Simulation summary

| Crystal | System | Functional | Remark | Result |
|---|---|---|---|---|
| perovskite SrZrO3 with 1 Mg for Zr and 2 La for Sr in 8 formula units | lowest arrangement found, stress-free, space group P1 | r2SCAN+rVV10 | not checked against measurements | mean bond distance around Sr 2.657 angstrom; shortest bond distance involving strontium 2.467 angstrom; effective CN of Sr atoms 7.5; maximum Sr displacement from the ideal position 0.30 angstrom; mean bond distance around La 2.554 angstrom; shortest bond distance involving lanthanum 2.371 angstrom |
| a (110) superlattice of perovskite SrTiO3 and SrZrO3 | 3 and 1 cation planes in turn, stress-free, space group P21 | r2SCAN+rVV10 | not checked against measurements | mean bond distance around Sr 2.729 angstrom; shortest bond distance involving strontium 2.538 angstrom; effective CN of Sr atoms 10.4; maximum Sr displacement from the ideal position 0.15 angstrom; mean bond distance around Ti 1.948 angstrom; shortest bond distance involving titanium 1.829 angstrom |
| perovskite SrZrO3 with 1 Bi and 1 Li both substituting for Sr per 8 formula units | configuration: lowest-energy found, stress: none, space group: Pm | r2SCAN+rVV10 | not checked against measurements; another form of the cell is lower in this method | mean bond distance around Sr 2.639 angstrom; shortest bond distance involving strontium 2.456 angstrom; effective CN of Sr atoms 7.6; maximum Sr displacement from the ideal position 0.27 angstrom; mean bond distance around Li 2.129 angstrom; shortest bond distance involving lithium 2.071 angstrom |
| rutile-structured TiO2 with Ti-site co-substitution of 1 Sr and 2 Ta per 16-f.u. supercell | lowest-energy config. found, stress σ = 0, s.g. P1 | r2SCAN+rVV10 | not checked against measurements; the rutile cell can't hold a distortion that may lower it | mean bond distance around Sr 2.315 angstrom; shortest bond distance involving strontium 2.269 angstrom; effective CN of Sr atoms 6; maximum Sr displacement from the ideal position 0.28 angstrom; mean bond distance around Ti 1.950 angstrom; shortest bond distance involving titanium 1.813 angstrom |
| perovskite SrZrO3 with 1 Y for Zr and 1 F for O in 8 formula units | lowest arrangement found, stress-free, space group P1 | r2SCAN+rVV10 | not checked against measurements | mean bond distance around Sr 2.652 angstrom; shortest bond distance involving strontium 2.462 angstrom; effective CN of Sr atoms 7.4; maximum Sr displacement from the ideal position 0.24 angstrom; mean bond distance around Zr 2.099 angstrom; shortest bond distance involving zirconium 1.957 angstrom |
| (Ba, Zr) co-substituted perovskite SrTiO3 (4 Ba on Sr sites and 4 Zr on Ti sites per 8 formula units) | one quasirandom arrangement, vanishing stress tensor, sp. gr. P1 | r2SCAN+rVV10 | not checked against measurements | mean bond distance around Sr 2.777 angstrom; shortest bond distance involving strontium 2.563 angstrom; effective CN of Sr atoms 10.4; maximum Sr displacement from the ideal position 0.22 angstrom; mean bond distance around Ba 2.860 angstrom; shortest bond distance involving barium 2.661 angstrom |